[DFT-r2SCAN] Ti4AuAlC2 [P-6m2, #187]: occupation n_2p per C atom = 3.4, occupied C 2p band centre relative to EF = -3.43 eV
[r²SCAN+rVV10] BiSbO3 [R-3]: occupation n_5p per Sb atom = 1.5, centre of gravity of the occupied Sb 5p states with respect to the top of the valence band = -3.86 eV, occupation n_2p per O atom = 5.0, centre of gravity of the occupied O 2p states with respect to the top of the valence band = -3.24 eV